Simulation summary

At the DFT-PBE level, AlGaInP3 in P3m1, no. 156 (-1% biaxial strain in the (0001) plane) shows a strain along the (0001) plane normal of 0.498 %.
At the PBE+D3(BJ) level, ordered W0.5Mo0.5SSe in P-6m2, no. 187 (+0.5% biaxial strain in the (0001) plane) shows a strain along the (0001) plane normal of -0.173 %.
At the DFT-PBE level, Fe2S3 (iron sesquisulfide) in R-3c, no. 167 (+1.6% biaxial strain in the (0001) plane) shows a strain along the (0001) plane normal of -1.341 %.
At the DFT-PBEsol level, C14 Fe2Sc in P6_3/mmc, no. 194 (+1% biaxial strain in the (0001) plane) shows a strain along the (0001) plane normal of -0.622 %.
According to DFT-PBEsol, wurtzite AlAs in P63mc (+1.5% biaxial strain in the (0001) plane) has a strain along the (0001) plane normal of -0.722 %.
According to DFT (r2SCAN), erniggliite (Tl2As2SnS6) (-2.4% biaxial strain in the (0001) plane) has a strain along the (0001) plane normal of 2.342 %.
At the DFT-PBE level, ZnS in P3m1 (+2.4% biaxial strain in the (0001) plane) shows a strain along the (0001) plane normal of -1.390 %.
At the PBE+D3(BJ) level, NbWS4 in P-6m2 (+3% biaxial strain in the (0001) plane) shows a strain along the (0001) plane normal of -0.656 %.
According to DFT (LDA), K2Cs in P6_3/mmc, no. 194 (-3% biaxial strain in the (0001) plane) has a strain along the (0001) plane normal of 2.109 %.
At the DFT (LDA) level, InAgAu3 in P3m1, no. 156 (+1% biaxial strain in the (0001) plane) shows a strain along the (0001) plane normal of -0.928 %.
According to DFT-PBEsol, ordered GaAs0.25Sb0.75 in R3m, no. 160 (+1.5% biaxial strain in the (0001) plane) has a strain along the (0001) plane normal of -0.801 %.
At the DFT-PBE level, Bi2Te in P-3m1, no. 164 (-0.75% biaxial strain in the (0001) plane) shows a strain along the (0001) plane normal of 0.935 %.
According to rev-vdW-DF2, ordered In0.75Ga0.25Se in P3m1, no. 156 (+1% biaxial strain in the (0001) plane) has a strain along the (0001) plane normal of -0.713 %.
At the r²SCAN+D3(BJ) level, ordered WSnS2.5Te1.5 in P3m1, no. 156 (-0.5% biaxial strain in the (0001) plane) shows a strain along the (0001) plane normal of 0.212 %.
At the DFT-PBEsol level, Al3InN4 in P63mc (+3% biaxial strain in the (0001) plane) shows a strain along the (0001) plane normal of -1.863 %.
According to DFT-PBEsol, CdZn2S2Se in P3m1 (-2.4% biaxial strain in the (0001) plane) has a strain along the (0001) plane normal of 1.660 %.
According to DFT-PBEsol, ordered Ta0.5Nb0.5C in P-6, no. 174 (-1.6% biaxial strain in the (0001) plane) has a strain along the (0001) plane normal of 1.171 %.
At the PBE+D3(BJ) level, Bi3Te2Se in P3m1, no. 156 (-1% biaxial strain in the (0001) plane) shows a strain along the (0001) plane normal of 1.135 %.
At the PBE+D3(BJ) level, PtS2 (platinum(IV) sulfide) in P-3m1, no. 164 (-1.6% biaxial strain in the (0001) plane) shows a strain along the (0001) plane normal of 2.988 %.
According to PBE+D3(BJ), Ti3LiS6 in P-3m1, no. 164 (+3% biaxial strain in the (0001) plane) has a strain along the (0001) plane normal of -1.143 %.
According to PBE+D3(BJ), Bi6TeSe5 in P3m1, no. 156 (-1% biaxial strain in the (0001) plane) has a strain along the (0001) plane normal of 1.194 %.
According to DFT-PBE, Al2PAs in R3m (-1.5% biaxial strain in the (0001) plane) has a strain along the (0001) plane normal of 0.771 %.
At the DFT-PBEsol level, Hf2Zr2C3N in R-3m (-1.2% biaxial strain in the (0001) plane) shows a strain along the (0001) plane normal of 0.657 %.
According to DFT (r2SCAN), Cr3Mo4TiN8 in P3m1, no. 156 (-4.5% biaxial strain in the (0001) plane) has a strain along the (0001) plane normal of 2.476 %.
According to DFT-PBE, Mg3ZnO4 in R3m (+2% biaxial strain in the (0001) plane) has a strain along the (0001) plane normal of -0.718 %.
According to DFT-PBEsol, ordered In0.5Ga0.5P in P3m1, no. 156 (+0.8% biaxial strain in the (0001) plane) has a strain along the (0001) plane normal of -0.368 %.
According to DFT-PBE, ZrNb3Mo2N6 in P3m1 (+1.2% biaxial strain in the (0001) plane) has a strain along the (0001) plane normal of -0.568 %.
According to DFT (r2SCAN), Ga3N2As in P3m1, no. 156 (+0.5% biaxial strain in the (0001) plane) has a strain along the (0001) plane normal of -0.235 %.
According to DFT (LDA), CoNi4Si10 in R-3m (-1.2% biaxial strain in the (0001) plane) has a strain along the (0001) plane normal of 0.819 %.
According to DFT-PBEsol, Zn3S2Se in P3m1, no. 156 (+1.2% biaxial strain in the (0001) plane) has a strain along the (0001) plane normal of -0.772 %.
At the DFT (LDA) level, AlB2N3 in P6_3mc, no. 186 (-0.5% biaxial strain in the (0001) plane) shows a strain along the (0001) plane normal of 0.124 %.
According to DFT (r2SCAN), W3CsCl9 in P-3, no. 147 (+0.8% biaxial strain in the (0001) plane) has a strain along the (0001) plane normal of -0.571 %.